Relaxed structures from a DFT study of V on Mo's site at the ⟨100⟩ edge dislocation in Mo (Im-3m)

They can include metastable forms and reference structures, such as a clean host or a free molecule. Learned potentials proposed many of the starting structures, and made any amorphous part.

The defect in the dipole's cell (Mo587V), relaxed in PBEsol with the first 378 atoms held:
588
Lattice="33.1361 0 0 0.0801 30.9729 2.2131 0 0 8.8525" pbc="T T T"
Mo 2.434 0.115 2.214
Mo 15.677 0.063 2.215
Mo 5.752 0.269 2.214
Mo 12.323 0.321 2.215
Mo 9.05 0.395 2.215
Mo 23.997 1.814 2.214
Mo 20.755 1.873 2.214
Mo 27.247 1.895 2.215
Mo 30.522 2.029 2.214
Mo 17.471 2.063 2.214
Mo 0.67 2.172 2.214
Mo 3.99 2.324 2.214
Mo 14.122 2.3 2.215
Mo 7.349 2.524 2.214
Mo 10.694 2.629 2.215
Mo 22.416 4.029 2.215
Mo 25.617 4.036 2.215
Mo 19.206 4.133 2.215
Mo 28.83 4.128 2.214
Mo 15.973 4.303 2.215
Mo 32.056 4.253 2.214
Mo 2.166 4.386 2.214
Mo 5.458 4.538 2.214
Mo 12.685 4.525 2.216
Mo 8.857 4.796 2.215
Mo 24.039 6.228 2.215
Mo 20.884 6.273 2.215
Mo 27.196 6.273 2.215
Mo 17.724 6.394 2.215
Mo 30.359 6.372 2.214
Mo 0.39 6.494 2.215
Mo 3.573 6.622 2.215
Mo 11.289 6.626 2.218
Mo 14.548 6.554 2.215
Mo 6.757 6.777 2.215
Mo 19.416 8.543 2.215
Mo 22.511 8.459 2.215
Mo 25.614 8.457 2.215
Mo 28.721 8.528 2.214
Mo 31.82 8.642 2.214
Mo 16.344 8.687 2.215
Mo 1.76 8.773 2.214
Mo 13.34 8.846 2.216
Mo 4.787 8.926 2.214
Mo 7.712 9.121 2.216
Mo 10.466 9.086 2.216
Mo 30.202 10.817 2.214
Mo 0.104 10.951 2.214
Mo 14.979 11.032 2.215
Mo 3.113 11.105 2.214
Mo 12.019 11.245 2.215
Mo 6.087 11.284 2.215
Mo 9.059 11.44 2.216
Mo 31.664 13.139 2.214
Mo 1.531 13.295 2.214
Mo 13.554 13.409 2.215
Mo 4.524 13.46 2.214
Mo 7.526 13.598 2.215
Mo 10.556 13.59 2.215
Mo 33.128 15.487 2.214
Mo 2.993 15.645 2.214
Mo 6.005 15.781 2.215
Mo 9.036 15.83 2.215
Mo 12.066 15.757 2.214
Mo 1.456 17.835 2.215
Mo 4.477 17.969 2.215
Mo 10.555 18.044 2.214
Mo 7.514 18.054 2.215
Mo 2.918 20.157 2.215
Mo 5.977 20.26 2.215
Mo 9.043 20.297 2.214
Mo 1.3 22.333 2.214
Mo 4.4 22.446 2.214
Mo 7.506 22.517 2.214
Mo 10.61 22.515 2.213
Mo 32.73 24.48 2.214
Mo 2.761 24.602 2.214
Mo 5.925 24.702 2.214
Mo 9.081 24.747 2.214
Mo 12.236 24.702 2.214
Mo 30.955 26.588 2.214
Mo 1.064 26.721 2.214
Mo 4.29 26.847 2.214
Mo 13.915 26.841 2.214
Mo 7.504 26.938 2.214
Mo 10.705 26.945 2.214
Mo 29.13 28.65 2.214
Mo 32.45 28.802 2.214
Mo 2.599 28.945 2.214
Mo 15.65 28.911 2.214
Mo 5.874 29.08 2.214
Mo 12.366 29.101 2.214
Mo 9.124 29.161 2.214
Mo 24.071 30.58 2.214
Mo 20.797 30.653 2.214
Mo 27.368 30.706 2.214
Mo 17.444 30.911 2.214
Mo 30.687 30.859 2.214
Mo 0.778 0.038 4.427
Mo 4.091 0.192 4.427
Mo 13.983 0.196 4.428
Mo 7.407 0.346 4.428
Mo 10.68 0.395 4.428
Mo 22.375 1.824 4.427
Mo 25.617 1.842 4.427
Mo 19.115 1.961 4.427
Mo 28.881 1.958 4.428
Mo 32.161 2.1 4.427
Mo 2.322 2.247 4.427
Mo 15.801 2.174 4.428
Mo 5.661 2.414 4.427
Mo 12.339 2.514 4.428
Mo 9 2.595 4.428
Mo 24.013 4.018 4.428
Mo 20.811 4.069 4.428
Mo 27.222 4.077 4.428
Mo 17.583 4.215 4.428
Mo 30.44 4.188 4.428
Mo 0.538 4.319 4.428
Mo 14.342 4.405 4.428
Mo 3.791 4.456 4.427
Mo 7.144 4.661 4.428
Mo 10.455 4.899 4.429
Mo 22.459 6.238 4.428
Mo 25.615 6.241 4.428
Mo 19.301 6.326 4.428
Mo 28.774 6.317 4.427
Mo 31.938 6.432 4.428
Mo 16.128 6.475 4.428
Mo 1.97 6.557 4.427
Mo 12.932 6.615 4.43
Mo 5.148 6.69 4.428
Mo 8.415 6.878 4.427
Mo 24.06 8.447 4.428
Mo 20.96 8.493 4.428
Mo 27.167 8.486 4.428
Mo 17.872 8.609 4.428
Mo 30.271 8.582 4.427
Mo 0.225 8.705 4.427
Mo 3.281 8.844 4.428
Mo 14.824 8.769 4.429
Mo 11.86 8.926 4.429
Mo 6.259 9.002 4.428
Mo 9.098 9.301 4.43
Mo 31.725 10.88 4.427
Mo 1.613 11.026 4.427
Mo 13.495 11.123 4.428
Mo 4.602 11.191 4.428
Mo 7.555 11.398 4.428
Mo 10.557 11.389 4.429
Mo 0.031 13.216 4.427
Mo 3.028 13.378 4.427
Mo 6.022 13.54 4.428
Mo 12.062 13.508 4.428
Mo 9.043 13.622 4.428
Mo 1.492 15.567 4.427
Mo 4.498 15.715 4.428
Mo 7.518 15.821 4.428
Mo 10.553 15.811 4.428
Mo 2.965 17.906 4.428
Mo 5.994 18.022 4.428
Mo 9.035 18.062 4.428
Mo 1.396 20.094 4.428
Mo 4.446 20.214 4.428
Mo 7.51 20.289 4.427
Mo 10.575 20.283 4.427
Mo 2.85 22.392 4.428
Mo 5.954 22.488 4.427
Mo 9.06 22.527 4.427
Mo 1.182 24.542 4.427
Mo 4.346 24.657 4.427
Mo 7.506 24.734 4.427
Mo 10.661 24.736 4.427
Mo 32.583 26.655 4.427
Mo 2.68 26.786 4.427
Mo 5.898 26.898 4.427
Mo 12.31 26.905 4.427
Mo 9.107 26.956 4.427
Mo 30.798 28.727 4.428
Mo 0.96 28.874 4.427
Mo 4.24 29.016 4.427
Mo 14.005 29.014 4.428
Mo 7.503 29.132 4.427
Mo 10.745 29.151 4.428
Mo 22.441 30.579 4.427
Mo 25.714 30.628 4.427
Mo 19.138 30.778 4.427
Mo 29.029 30.782 4.428
Mo 32.342 30.936 4.427
Mo 2.434 0.115 6.641
Mo 15.677 0.063 6.641
Mo 5.753 0.269 6.64
Mo 12.323 0.321 6.641
Mo 9.05 0.395 6.641
Mo 23.997 1.814 6.641
Mo 20.755 1.873 6.64
Mo 27.247 1.895 6.641
Mo 30.522 2.029 6.641
Mo 17.471 2.063 6.641
Mo 0.67 2.172 6.641
Mo 3.99 2.324 6.64
Mo 14.122 2.3 6.641
Mo 7.349 2.524 6.641
Mo 10.694 2.629 6.641
Mo 22.416 4.029 6.641
Mo 25.617 4.036 6.641
Mo 19.206 4.133 6.641
Mo 28.83 4.128 6.641
Mo 15.973 4.303 6.641
Mo 32.056 4.253 6.641
Mo 2.166 4.386 6.641
Mo 5.458 4.538 6.64
Mo 12.685 4.525 6.642
Mo 8.857 4.797 6.641
Mo 24.039 6.228 6.641
Mo 20.884 6.273 6.641
Mo 27.196 6.273 6.641
Mo 17.724 6.394 6.641
Mo 30.359 6.372 6.64
Mo 0.39 6.494 6.641
Mo 3.573 6.622 6.641
Mo 11.289 6.626 6.643
Mo 14.548 6.554 6.642
Mo 6.757 6.777 6.641
Mo 19.416 8.543 6.641
Mo 22.511 8.459 6.641
Mo 25.614 8.457 6.641
Mo 28.721 8.528 6.641
Mo 31.82 8.642 6.64
Mo 16.344 8.687 6.642
Mo 1.76 8.773 6.64
Mo 13.34 8.846 6.643
Mo 4.787 8.926 6.641
Mo 7.712 9.121 6.642
Mo 10.466 9.086 6.643
Mo 30.202 10.817 6.64
Mo 0.104 10.951 6.64
Mo 14.979 11.032 6.641
Mo 3.113 11.105 6.64
Mo 12.019 11.245 6.641
Mo 6.087 11.284 6.641
Mo 9.059 11.44 6.642
Mo 31.664 13.139 6.64
Mo 1.531 13.295 6.64
Mo 13.554 13.409 6.641
Mo 4.524 13.46 6.64
Mo 7.526 13.598 6.641
Mo 10.556 13.59 6.641
Mo 33.128 15.487 6.64
Mo 2.993 15.645 6.641
Mo 6.005 15.781 6.641
Mo 9.036 15.83 6.641
Mo 12.066 15.757 6.641
Mo 1.456 17.835 6.641
Mo 4.477 17.969 6.641
Mo 10.555 18.044 6.64
Mo 7.514 18.054 6.641
Mo 2.918 20.157 6.641
Mo 5.977 20.26 6.641
Mo 9.043 20.297 6.64
Mo 1.3 22.333 6.641
Mo 4.4 22.446 6.641
Mo 7.506 22.517 6.64
Mo 10.61 22.515 6.64
Mo 32.73 24.48 6.64
Mo 2.761 24.602 6.641
Mo 5.925 24.702 6.64
Mo 9.081 24.747 6.64
Mo 12.236 24.702 6.64
Mo 30.955 26.588 6.64
Mo 1.064 26.721 6.64
Mo 4.29 26.847 6.64
Mo 13.915 26.841 6.64
Mo 7.504 26.938 6.64
Mo 10.705 26.945 6.64
Mo 29.13 28.65 6.641
Mo 32.45 28.802 6.641
Mo 2.599 28.945 6.64
Mo 15.65 28.911 6.64
Mo 5.874 29.08 6.64
Mo 12.366 29.101 6.641
Mo 9.124 29.161 6.64
Mo 24.071 30.58 6.64
Mo 20.797 30.653 6.64
Mo 27.368 30.706 6.641
Mo 17.444 30.911 6.64
Mo 30.687 30.859 6.641
Mo 0.778 0.038 8.854
Mo 4.091 0.192 8.854
Mo 13.983 0.196 8.854
Mo 7.407 0.346 8.854
Mo 10.68 0.395 8.855
Mo 22.375 1.824 8.854
Mo 25.617 1.842 8.854
Mo 19.115 1.961 8.854
Mo 28.881 1.958 8.855
Mo 32.161 2.1 8.854
Mo 2.322 2.247 8.854
Mo 15.801 2.174 8.855
Mo 5.661 2.414 8.854
Mo 12.339 2.514 8.855
Mo 9 2.595 8.855
Mo 24.013 4.018 8.855
Mo 20.811 4.069 8.854
Mo 27.222 4.077 8.854
Mo 17.583 4.215 8.854
Mo 30.44 4.188 8.854
Mo 0.538 4.319 8.854
Mo 14.341 4.405 8.855
Mo 3.791 4.456 8.854
Mo 7.144 4.661 8.855
Mo 10.456 4.897 8.856
Mo 22.459 6.238 8.855
Mo 25.615 6.241 8.855
Mo 19.301 6.326 8.855
Mo 28.774 6.317 8.854
Mo 31.938 6.432 8.855
Mo 16.128 6.475 8.855
Mo 1.97 6.557 8.854
Mo 12.932 6.615 8.857
Mo 5.148 6.69 8.855
Mo 8.415 6.878 8.854
Mo 24.06 8.447 8.855
Mo 20.96 8.493 8.855
Mo 27.167 8.486 8.854
Mo 17.872 8.609 8.855
Mo 30.271 8.582 8.854
Mo 0.225 8.705 8.854
Mo 3.281 8.844 8.854
Mo 14.824 8.769 8.856
Mo 11.86 8.926 8.856
Mo 6.259 9.002 8.855
Mo 9.098 9.301 8.856
Mo 31.725 10.88 8.854
Mo 1.613 11.026 8.854
Mo 13.495 11.123 8.855
Mo 4.602 11.192 8.854
Mo 7.555 11.398 8.854
Mo 10.557 11.389 8.855
Mo 0.031 13.216 8.854
Mo 3.028 13.378 8.854
Mo 6.022 13.54 8.855
Mo 12.062 13.508 8.855
Mo 9.043 13.622 8.855
Mo 1.492 15.567 8.854
Mo 4.498 15.715 8.855
Mo 7.518 15.821 8.855
Mo 10.553 15.811 8.854
Mo 2.965 17.906 8.854
Mo 5.994 18.022 8.855
Mo 9.035 18.062 8.854
Mo 1.396 20.094 8.855
Mo 4.446 20.214 8.854
Mo 7.51 20.289 8.854
Mo 10.575 20.283 8.854
Mo 2.85 22.392 8.854
Mo 5.954 22.488 8.854
Mo 9.06 22.527 8.854
Mo 1.182 24.542 8.854
Mo 4.346 24.657 8.854
Mo 7.506 24.734 8.854
Mo 10.661 24.736 8.853
Mo 32.583 26.655 8.854
Mo 2.68 26.786 8.854
Mo 5.898 26.898 8.854
Mo 12.31 26.905 8.854
Mo 9.107 26.956 8.854
Mo 30.798 28.727 8.854
Mo 0.96 28.874 8.854
Mo 4.24 29.016 8.854
Mo 14.005 29.014 8.854
Mo 7.503 29.132 8.854
Mo 10.745 29.151 8.854
Mo 22.441 30.579 8.854
Mo 25.714 30.628 8.854
Mo 19.138 30.778 8.854
Mo 29.029 30.782 8.854
Mo 32.342 30.936 8.854
Mo 21.018 10.73 2.215
Mo 24.078 10.678 2.214
Mo 27.144 10.714 2.214
Mo 17.98 10.857 2.215
Mo 22.566 12.932 2.214
Mo 25.606 12.924 2.213
Mo 19.542 13.044 2.214
Mo 28.643 13.006 2.214
Mo 16.541 13.213 2.215
Mo 24.084 15.146 2.214
Mo 21.058 15.223 2.213
Mo 27.114 15.195 2.213
Mo 30.127 15.33 2.214
Mo 18.058 15.395 2.213
Mo 15.068 15.584 2.214
Mo 22.567 17.394 2.206
Mo 25.591 17.377 2.214
Mo 28.594 17.515 2.214
Mo 19.573 17.571 2.212
Mo 31.588 17.68 2.215
Mo 16.585 17.764 2.214
Mo 13.582 17.935 2.214
Mo 24.052 19.533 2.2
Mo 21.113 19.728 2.195
Mo 27.029 19.69 2.212
Mo 18.148 19.942 2.211
Mo 30.005 19.87 2.214
Mo 33.016 20.023 2.215
Mo 15.144 20.118 2.213
Mo 12.104 20.246 2.214
Mo 25.402 21.847 2.21
Mo 22.654 21.88 2.207
Mo 28.329 22.047 2.214
Mo 19.784 22.125 2.212
Mo 31.358 22.201 2.214
Mo 16.779 22.286 2.213
Mo 13.706 22.431 2.214
Mo 26.358 24.192 2.213
Mo 21.83 24.346 2.212
Mo 18.576 24.418 2.213
Mo 29.546 24.351 2.214
Mo 15.398 24.579 2.213
Mo 24.265 26.175 2.213
Mo 20.437 26.448 2.212
Mo 27.66 26.433 2.214
Mo 17.149 26.67 2.214
Mo 22.428 28.343 2.213
Mo 25.771 28.449 2.213
Mo 18.999 28.673 2.214
Mo 22.546 10.693 4.428
Mo 25.611 10.686 4.428
Mo 19.496 10.787 4.428
Mo 28.675 10.761 4.427
Mo 16.474 10.941 4.428
Mo 24.085 12.913 4.427
Mo 21.05 12.976 4.427
Mo 27.126 12.954 4.427
Mo 18.037 13.12 4.428
Mo 30.155 13.068 4.427
Mo 15.047 13.311 4.428
Mo 22.568 15.166 4.427
Mo 25.602 15.155 4.427
Mo 19.556 15.303 4.427
Mo 28.621 15.26 4.427
Mo 31.627 15.408 4.427
Mo 16.563 15.489 4.427
Mo 13.568 15.676 4.427
Mo 24.075 17.353 4.427
Mo 27.095 17.436 4.427
Mo 21.063 17.469 4.427
Mo 30.091 17.597 4.428
Mo 18.08 17.667 4.427
Mo 33.089 17.759 4.428
Mo 15.088 17.857 4.427
Mo 12.072 18.002 4.427
Mo 22.563 19.586 4.426
Mo 25.559 19.574 4.427
Mo 28.514 19.782 4.427
Mo 19.635 19.852 4.427
Mo 31.506 19.949 4.428
Mo 16.653 20.033 4.427
Mo 13.628 20.188 4.427
Mo 24.02 21.67 4.425
Mo 21.265 22.05 4.425
Mo 26.858 21.969 4.427
Mo 29.837 22.13 4.427
Mo 18.301 22.203 4.426
Mo 32.894 22.269 4.428
Mo 15.251 22.364 4.427
Mo 12.162 22.481 4.427
Mo 24.704 24.093 4.428
Mo 27.969 24.282 4.427
Mo 20.189 24.358 4.425
Mo 31.149 24.416 4.428
Mo 16.995 24.498 4.427
Mo 13.821 24.648 4.427
Mo 22.667 26.073 4.426
Mo 25.976 26.312 4.427
Mo 29.328 26.517 4.427
Mo 18.78 26.568 4.427
Mo 15.538 26.759 4.427
Mo 24.121 28.379 4.427
Mo 20.782 28.46 4.427
Mo 27.459 28.559 4.428
Mo 17.32 28.8 4.427
Mo 21.018 10.73 6.641
Mo 24.078 10.678 6.641
Mo 27.144 10.715 6.64
Mo 17.98 10.857 6.641
Mo 22.566 12.932 6.641
Mo 25.606 12.924 6.641
Mo 19.542 13.044 6.641
Mo 28.643 13.006 6.64
Mo 16.541 13.213 6.641
Mo 24.084 15.146 6.64
Mo 21.057 15.223 6.641
Mo 27.114 15.195 6.64
Mo 30.127 15.33 6.64
Mo 18.058 15.395 6.642
Mo 15.068 15.584 6.64
Mo 22.566 17.394 6.647
Mo 25.591 17.377 6.64
Mo 28.594 17.515 6.641
Mo 19.573 17.571 6.641
Mo 31.588 17.68 6.641
Mo 16.585 17.764 6.64
Mo 13.582 17.935 6.64
Mo 27.029 19.69 6.642
Mo 18.148 19.942 6.643
Mo 30.005 19.87 6.642
Mo 33.016 20.023 6.641
Mo 15.144 20.118 6.641
Mo 12.104 20.246 6.64
Mo 25.402 21.847 6.643
Mo 22.654 21.88 6.643
Mo 28.329 22.048 6.641
Mo 19.784 22.125 6.639
Mo 31.358 22.201 6.641
Mo 16.779 22.286 6.64
Mo 13.706 22.431 6.64
Mo 26.358 24.192 6.641
Mo 21.83 24.346 6.637
Mo 18.576 24.418 6.64
Mo 29.546 24.351 6.64
Mo 15.398 24.579 6.64
Mo 24.265 26.175 6.641
Mo 20.437 26.448 6.64
Mo 27.66 26.433 6.641
Mo 17.149 26.67 6.641
Mo 22.428 28.343 6.641
Mo 25.772 28.449 6.641
Mo 18.999 28.673 6.64
Mo 24.052 19.533 6.653
Mo 21.113 19.728 6.658
Mo 22.546 10.693 8.854
Mo 25.611 10.686 8.854
Mo 19.496 10.787 8.854
Mo 28.675 10.761 8.853
Mo 16.474 10.942 8.854
Mo 24.086 12.914 8.853
Mo 21.05 12.976 8.854
Mo 27.127 12.953 8.853
Mo 18.037 13.121 8.854
Mo 30.156 13.068 8.853
Mo 15.046 13.311 8.854
Mo 22.568 15.169 8.853
Mo 25.599 15.159 8.853
Mo 19.56 15.309 8.854
Mo 28.621 15.26 8.853
Mo 31.627 15.408 8.854
Mo 16.564 15.49 8.854
Mo 13.569 15.676 8.854
Mo 24.069 17.364 8.853
Mo 27.096 17.436 8.853
Mo 21.075 17.49 8.853
Mo 30.091 17.597 8.854
Mo 18.081 17.667 8.853
Mo 33.089 17.759 8.854
Mo 15.088 17.857 8.853
Mo 12.072 18.002 8.853
V 22.569 19.58 8.852
Mo 25.55 19.57 8.853
Mo 28.514 19.783 8.854
Mo 19.649 19.851 8.853
Mo 31.506 19.949 8.854
Mo 16.654 20.033 8.853
Mo 13.627 20.188 8.853
Mo 24.001 21.636 8.852
Mo 21.267 22.03 8.852
Mo 26.853 21.969 8.853
Mo 29.836 22.13 8.853
Mo 18.3 22.204 8.852
Mo 32.894 22.269 8.854
Mo 15.251 22.364 8.853
Mo 12.162 22.481 8.853
Mo 24.694 24.076 8.854
Mo 27.968 24.28 8.853
Mo 20.19 24.354 8.851
Mo 31.148 24.416 8.854
Mo 16.995 24.497 8.853
Mo 13.821 24.648 8.853
Mo 22.671 26.066 8.853
Mo 25.969 26.306 8.853
Mo 29.327 26.516 8.854
Mo 18.782 26.567 8.853
Mo 15.538 26.759 8.854
Mo 24.121 28.378 8.853
Mo 20.782 28.46 8.853
Mo 27.458 28.558 8.854
Mo 17.32 28.8 8.853
